Simulation summary

Calculations on Sc3Hf2TaB12 (P6/mmm) (spin-orbit: if heavy) with the Boltzmann equation for a metal (on r²SCAN's electron-phonon coupling, with PBEsol's spin-orbit correction) yield an electron-phonon resistivity ρ_e-ph at room temperature of 9.17 micro-ohm cm, an electrical resistivity due to phonon scattering at room temperature in the direction of highest conductivity (r²SCAN plus any spin-orbit coupling correction) of 8.55 micro-ohm cm, a ρ_max/ρ_min over directions (r2SCAN, SOC-corrected where applicable) of 1.26, an electron mean free path λ at room temperature (r2SCAN, with any SOC correction) of 19.6 nm, a τ_Drude (300 K, r2SCAN, SOC-corrected where applicable) of 26.1 fs and a line resistivity at 8 nm linewidth and 300 K (square cross-section, r2SCAN with any spin-orbit coupling correction) of 23.8 micro-ohm cm.
With the Boltzmann equation for a metal (on r²SCAN's electron-phonon coupling, with PBEsol's spin-orbit correction), we obtain for La₂AsTe (R-3m, rhombohedral) (spin-orbit: if heavy) an electron-phonon resistivity ρ_e-ph at room temperature of 28.76 micro-ohm cm, an electrical resistivity due to phonon scattering at room temperature in the direction of highest conductivity (r²SCAN plus any spin-orbit coupling correction) of 26.23 micro-ohm cm, a ρ_max/ρ_min over directions (r2SCAN, SOC-corrected where applicable) of 1.36, an electron mean free path λ at room temperature (r2SCAN, with any SOC correction) of 8.3 nm, a τ_Drude (300 K, r2SCAN, SOC-corrected where applicable) of 13.5 fs and a line resistivity at 8 nm linewidth and 300 K (square cross-section, r2SCAN with any spin-orbit coupling correction) of 52.2 micro-ohm cm.
With phonons alone in PBEsol, with the spins held in order, at 300 K, we obtain for the Gd-Fe-Ni-Cu compound GdFeNiCu (R3m, rhombohedral) an electron-phonon resistivity ρ_e-ph at room temperature of 73.89 micro-ohm cm and a phonon-limited electron mean free path at room temperature of 6.4 nm.
Calculations on the Hf-Fe-Sn compound HfFe₆Sn₆ (P6/mmm, hexagonal) with phonons alone in PBEsol, with the spins held in order, at 300 K yield an electron-phonon resistivity ρ_e-ph at room temperature of 110.10 micro-ohm cm and a phonon-limited electron mean free path at room temperature of 4.3 nm.
Calculations on nickel palladium arsenide (Ni₃PdAs₄) (P-3m1, trigonal) (spin-orbit: if heavy) with phonons alone in r²SCAN, at 300 K yield an electron-phonon resistivity ρ_e-ph at room temperature of 24.89 micro-ohm cm and an electron mean free path λ at room temperature (r2SCAN, with any SOC correction) of 4.5 nm.
With phonons alone in r²SCAN, at 300 K, we obtain for Sc3MgB8 (P6/mmm) (spin-orbit: if heavy) an electron-phonon resistivity ρ_e-ph at room temperature of 16.21 micro-ohm cm and an electron mean free path λ at room temperature (r2SCAN, with any SOC correction) of 8.8 nm.
With phonons alone in PBEsol, with the spins held in order, at 300 K, we obtain for the Fe-Ni compound FeNi₈ (I4/mmm, tetragonal) an electron-phonon resistivity ρ_e-ph at room temperature of 1.92 micro-ohm cm and a phonon-limited electron mean free path at room temperature of 68.6 nm.
Calculations on Tm6C2O2N (P-3m1) (spin-orbit: if heavy) with phonons alone in r²SCAN, at 300 K yield an electron-phonon resistivity ρ_e-ph at room temperature of 30.61 micro-ohm cm and an electron mean free path λ at room temperature (r2SCAN, with any SOC correction) of 8.0 nm.
Calculations on the Sc-Rh-Ir compound Sc₄Rh₃Ir (Im-3m, cubic) (spin-orbit: if heavy) with the Boltzmann equation for a metal (on r²SCAN's electron-phonon coupling, with PBEsol's spin-orbit correction) yield an electron-phonon resistivity ρ_e-ph at room temperature of 4.87 micro-ohm cm, an electrical resistivity due to phonon scattering at room temperature in the direction of highest conductivity (r²SCAN plus any spin-orbit coupling correction) of 4.87 micro-ohm cm, a ρ_max/ρ_min over directions (r2SCAN, SOC-corrected where applicable) of 1.00, an electron mean free path λ at room temperature (r2SCAN, with any SOC correction) of 48.2 nm, a τ_Drude (300 K, r2SCAN, SOC-corrected where applicable) of 71.3 fs and a line resistivity at 8 nm linewidth and 300 K (square cross-section, r2SCAN with any spin-orbit coupling correction) of 33.6 micro-ohm cm.
With phonons alone in r²SCAN, at 300 K, we obtain for Nb2CuZn3Ga2 (Fmmm) (spin-orbit: if heavy) an electron-phonon resistivity ρ_e-ph at room temperature of 10.43 micro-ohm cm and an electron mean free path λ at room temperature (r2SCAN, with any SOC correction) of 16.8 nm.
Calculations on L12 Cu₃Al (spin-orbit: if heavy) with phonons alone in r²SCAN, at 300 K yield an electron-phonon resistivity ρ_e-ph at room temperature of 3.99 micro-ohm cm and an electron mean free path λ at room temperature (r2SCAN, with any SOC correction) of 18.6 nm.
With phonons alone in r²SCAN, at 300 K, we obtain for the Co-Ni-Be compound CoNi₃Be₄ (Im-3m, cubic) (spin-orbit: if heavy) an electron-phonon resistivity ρ_e-ph at room temperature of 3.67 micro-ohm cm and an electron mean free path λ at room temperature (r2SCAN, with any SOC correction) of 43.9 nm.
Calculations on scandium tantalum boride (ScTaB₄) (Immm, orthorhombic) (spin-orbit: if heavy) with the Boltzmann equation for a metal (on r²SCAN's electron-phonon coupling, with PBEsol's spin-orbit correction) yield an electron-phonon resistivity ρ_e-ph at room temperature of 7.91 micro-ohm cm, an electrical resistivity due to phonon scattering at room temperature in the direction of highest conductivity (r²SCAN plus any spin-orbit coupling correction) of 7.53 micro-ohm cm, a ρ_max/ρ_min over directions (r2SCAN, SOC-corrected where applicable) of 1.12, an electron mean free path λ at room temperature (r2SCAN, with any SOC correction) of 28.3 nm, a τ_Drude (300 K, r2SCAN, SOC-corrected where applicable) of 33.2 fs and a line resistivity at 8 nm linewidth and 300 K (square cross-section, r2SCAN with any spin-orbit coupling correction) of 31.0 micro-ohm cm.
With phonons alone in r²SCAN, at 300 K, we obtain for LiSc5Zr3N9 (Imm2) (spin-orbit: if heavy) an electron-phonon resistivity ρ_e-ph at room temperature of 20.07 micro-ohm cm and an electron mean free path λ at room temperature (r2SCAN, with any SOC correction) of 16.7 nm.
With the Boltzmann equation for a metal (on r²SCAN's electron-phonon coupling, with PBEsol's spin-orbit correction), we obtain for the Hf-Ta-Al compound HfTaAl₆ (P4/mmm, tetragonal) (spin-orbit: if heavy) an electron-phonon resistivity ρ_e-ph at room temperature of 16.49 micro-ohm cm, an electrical resistivity due to phonon scattering at room temperature in the direction of highest conductivity (r²SCAN plus any spin-orbit coupling correction) of 14.87 micro-ohm cm, a ρ_max/ρ_min over directions (r2SCAN, SOC-corrected where applicable) of 1.42, an electron mean free path λ at room temperature (r2SCAN, with any SOC correction) of 18.9 nm, a τ_Drude (300 K, r2SCAN, SOC-corrected where applicable) of 31.3 fs and a line resistivity at 8 nm linewidth and 300 K (square cross-section, r2SCAN with any spin-orbit coupling correction) of 49.2 micro-ohm cm.
Calculations on Fe2CoNi3Pt3 (C2) with phonons alone in PBEsol, with the spins held in order, at 300 K yield an electron-phonon resistivity ρ_e-ph at room temperature of 4.42 micro-ohm cm and a phonon-limited electron mean free path at room temperature of 43.0 nm.
Calculations on antifluorite dirhodium phosphide (spin-orbit: if heavy) with phonons alone in r²SCAN, at 300 K yield an electron-phonon resistivity ρ_e-ph at room temperature of 3.92 micro-ohm cm and an electron mean free path λ at room temperature (r2SCAN, with any SOC correction) of 25.0 nm.
Calculations on the Y-Mn-Co compound Y₂Mn₂Co₁₅ (R-3m, rhombohedral) with phonons alone in PBEsol, with the spins held in order, at 300 K yield an electron-phonon resistivity ρ_e-ph at room temperature of 26.04 micro-ohm cm and a phonon-limited electron mean free path at room temperature of 12.3 nm.
Calculations on the Ga-Al compound Ga₃Al₄ (R-3m, rhombohedral) (spin-orbit: if heavy) with phonons alone in r²SCAN, at 300 K yield an electron-phonon resistivity ρ_e-ph at room temperature of 6.98 micro-ohm cm and an electron mean free path λ at room temperature (r2SCAN, with any SOC correction) of 11.1 nm.
With phonons alone in r²SCAN, at 300 K, we obtain for Sc3AlB8 (P6/mmm) (spin-orbit: if heavy) an electron-phonon resistivity ρ_e-ph at room temperature of 16.78 micro-ohm cm and an electron mean free path λ at room temperature (r2SCAN, with any SOC correction) of 10.1 nm.
With phonons alone in r²SCAN, at 300 K, we obtain for YB₂C₂ (P4/mbm, tetragonal) (spin-orbit: if heavy) an electron-phonon resistivity ρ_e-ph at room temperature of 16.88 micro-ohm cm and an electron mean free path λ at room temperature (r2SCAN, with any SOC correction) of 9.9 nm.
With phonons alone in PBEsol, with the spins held in order, at 300 K, we obtain for the Gd-Al compound GdAl₂ (Fd-3m, cubic) an electron-phonon resistivity ρ_e-ph at room temperature of 23.00 micro-ohm cm and a phonon-limited electron mean free path at room temperature of 10.6 nm.
Calculations on scandium zirconium titanium boride (ScZrTiB₆) (P-6m2, hexagonal) (spin-orbit: if heavy) with phonons alone in r²SCAN, at 300 K yield an electron-phonon resistivity ρ_e-ph at room temperature of 7.20 micro-ohm cm and an electron mean free path λ at room temperature (r2SCAN, with any SOC correction) of 20.8 nm.
Calculations on magnesium titanium nitride (MgTi₂N₃) (Immm, orthorhombic) (spin-orbit: if heavy) with phonons alone in r²SCAN, at 300 K yield an electron-phonon resistivity ρ_e-ph at room temperature of 26.50 micro-ohm cm and an electron mean free path λ at room temperature (r2SCAN, with any SOC correction) of 5.5 nm.